DFT results

Q: What does optB88-vdW//rev-vdW-DF2 give for the reaction HCOOH* → HCO* + OH* on Ru(0001) precovered with 1.9 (EtCp) per nm² (supercell area of 1.59 nm²) (remark: the same calculation in rev-vdW-DF2 missed its lab check on clean surfaces' barriers; the clean surface's cell may differ in width)?
A: The ΔΔE_TS (covered − clean, each vs. gas phase) is -0.01 eV.

Q: What does RPBE//rev-vdW-DF2 give for the elementary step HCOOH* → HCO* + OH* on Mo(110) at an Cl precoverage of 8.9 nm⁻² (supercell area of 1.12 nm²) (remark: the layer rearranges into a higher form than its reference, and a lower one may exist; it binds differently on the clean surface)?
A: The ΔΔE_TS (covered − clean, each vs. gas phase) is 2.75 eV.